Calculated properties

[r²SCAN] Ga4 O8 Sn1 (C2/m), temperature: 300: r2SCAN-BTE phonon thermal conductivity at 300 K, maximised over all directions = 20.09 W/(m·K), lattice contribution to the thermal conductivity at 300 K (directional average, single isotope per element, r2SCAN + BTE) = 13.74 W/(m·K), four-phonon (4ph) share of scattering among the phonons responsible for heat transport at 300 K from the Peierls–Boltzmann equation in r2SCAN = 5.0 %, cutoff MFP giving half of the total lattice thermal conductivity at 300 K by the BTE with the r2SCAN meta-GGA = 53.6 nm, κ_L along a at 300 K (BTE, r2SCAN) = 8.71 W/(m·K), lattice thermal conductivity along the b axis at 300 K (BTE, r2SCAN) = 20.09 W/(m·K)
[r²SCAN] MgZn2Sb3 (P21/c), temperature: 300: r2SCAN-BTE phonon thermal conductivity at 300 K, maximised over all directions = 1.52 W/(m·K), lattice contribution to the thermal conductivity at 300 K (directional average, single isotope per element, r2SCAN + BTE) = 1.29 W/(m·K), four-phonon (4ph) share of scattering among the phonons responsible for heat transport at 300 K from the Peierls–Boltzmann equation in r2SCAN = 14.1 %, cutoff MFP giving half of the total lattice thermal conductivity at 300 K by the BTE with the r2SCAN meta-GGA = 55.5 nm, κ_L along a at 300 K (BTE, r2SCAN) = 1.30 W/(m·K), lattice thermal conductivity along the b axis at 300 K (BTE, r2SCAN) = 1.09 W/(m·K)
[r2SCAN+rVV10] ScGeSbTe4 (P21/m): r2SCAN-BTE phonon thermal conductivity at 300 K, maximised over all directions = 3.41 W/(m·K)
[r²SCAN] Lu1 Sc5 Te10 Tl2 (Pm): r2SCAN-BTE phonon thermal conductivity at 300 K, maximised over all directions = 0.69 W/(m·K)
[r²SCAN] ordered Ga0.2Al0.8N (R3m), temperature: 300, grain: 20: r2SCAN-BTE phonon thermal conductivity at 300 K, maximised over all directions = 173.72 W/(m·K), lattice contribution to the thermal conductivity at 300 K (directional average, single isotope per element, r2SCAN + BTE) = 143.82 W/(m·K), four-phonon (4ph) share of scattering among the phonons responsible for heat transport at 300 K from the Peierls–Boltzmann equation in r2SCAN = 2.0 %, cutoff MFP giving half of the total lattice thermal conductivity at 300 K by the BTE with the r2SCAN meta-GGA = 134.7 nm, κ_L along a at 300 K (BTE, r2SCAN) = 173.72 W/(m·K), lattice thermal conductivity along the b axis at 300 K (BTE, r2SCAN) = 173.72 W/(m·K)
[r²SCAN] Cs4 Pb3 Sn1 (P-43n), temperature: 300: r2SCAN-BTE phonon thermal conductivity at 300 K, maximised over all directions = 0.19 W/(m·K), lattice contribution to the thermal conductivity at 300 K (directional average, single isotope per element, r2SCAN + BTE) = 0.19 W/(m·K), four-phonon (4ph) share of scattering among the phonons responsible for heat transport at 300 K from the Peierls–Boltzmann equation in r2SCAN = 9.0 %, cutoff MFP giving half of the total lattice thermal conductivity at 300 K by the BTE with the r2SCAN meta-GGA = 20.9 nm, κ_L along a at 300 K (BTE, r2SCAN) = 0.19 W/(m·K), lattice thermal conductivity along the b axis at 300 K (BTE, r2SCAN) = 0.19 W/(m·K)
[r²SCAN] Bi1 Cs1 Sn1 (Pnma), temperature: 300: r2SCAN-BTE phonon thermal conductivity at 300 K, maximised over all directions = 0.16 W/(m·K), lattice contribution to the thermal conductivity at 300 K (directional average, single isotope per element, r2SCAN + BTE) = 0.14 W/(m·K), four-phonon (4ph) share of scattering among the phonons responsible for heat transport at 300 K from the Peierls–Boltzmann equation in r2SCAN = 16.8 %, cutoff MFP giving half of the total lattice thermal conductivity at 300 K by the BTE with the r2SCAN meta-GGA = 10.4 nm, κ_L along a at 300 K (BTE, r2SCAN) = 0.12 W/(m·K), lattice thermal conductivity along the b axis at 300 K (BTE, r2SCAN) = 0.16 W/(m·K)
[r²SCAN] Co3RhSn3Ge3Te6 (R-3): r2SCAN-BTE phonon thermal conductivity at 300 K, maximised over all directions = 3.39 W/(m·K)
[r²SCAN] B2 Mo1 O6 Y1 (R-3), temperature: 300 (remark: without scattering by spins): r2SCAN-BTE phonon thermal conductivity at 300 K, maximised over all directions = 12.28 W/(m·K), lattice contribution to the thermal conductivity at 300 K (directional average, single isotope per element, r2SCAN + BTE) = 11.96 W/(m·K), κ_L along a at 300 K (BTE, r2SCAN) = 12.28 W/(m·K), lattice thermal conductivity along the b axis at 300 K (BTE, r2SCAN) = 12.28 W/(m·K), lattice thermal conductivity along [001] at 300 K obtained by solving the BTE with r2SCAN force constants = 10.68 W/(m·K)
[r²SCAN] Ag1 Cu4 O8 Y1 (I-4), temperature: 300: r2SCAN-BTE phonon thermal conductivity at 300 K, maximised over all directions = 8.81 W/(m·K), lattice contribution to the thermal conductivity at 300 K (directional average, single isotope per element, r2SCAN + BTE) = 6.95 W/(m·K), four-phonon (4ph) share of scattering among the phonons responsible for heat transport at 300 K from the Peierls–Boltzmann equation in r2SCAN = 7.7 %, cutoff MFP giving half of the total lattice thermal conductivity at 300 K by the BTE with the r2SCAN meta-GGA = 60.2 nm, κ_L along a at 300 K (BTE, r2SCAN) = 5.97 W/(m·K), lattice thermal conductivity along the b axis at 300 K (BTE, r2SCAN) = 5.97 W/(m·K)
[r²SCAN] Al1 C1 N1 Si1 (P3m1), temperature: 300: r2SCAN-BTE phonon thermal conductivity at 300 K, maximised over all directions = 325.60 W/(m·K), lattice contribution to the thermal conductivity at 300 K (directional average, single isotope per element, r2SCAN + BTE) = 302.63 W/(m·K), four-phonon (4ph) share of scattering among the phonons responsible for heat transport at 300 K from the Peierls–Boltzmann equation in r2SCAN = 1.5 %, cutoff MFP giving half of the total lattice thermal conductivity at 300 K by the BTE with the r2SCAN meta-GGA = 418.7 nm, κ_L along a at 300 K (BTE, r2SCAN) = 325.60 W/(m·K), lattice thermal conductivity along the b axis at 300 K (BTE, r2SCAN) = 325.60 W/(m·K)
[r2SCAN+rVV10] potassium metavanadate (Pbcm), temperature: 300: r2SCAN-BTE phonon thermal conductivity at 300 K, maximised over all directions = 2.14 W/(m·K), lattice contribution to the thermal conductivity at 300 K (directional average, single isotope per element, r2SCAN + BTE) = 1.53 W/(m·K), four-phonon (4ph) share of scattering among the phonons responsible for heat transport at 300 K from the Peierls–Boltzmann equation in r2SCAN = 27.8 %, cutoff MFP giving half of the total lattice thermal conductivity at 300 K by the BTE with the r2SCAN meta-GGA = 2.7 nm, κ_L along a at 300 K (BTE, r2SCAN) = 0.92 W/(m·K), lattice thermal conductivity along the b axis at 300 K (BTE, r2SCAN) = 1.46 W/(m·K)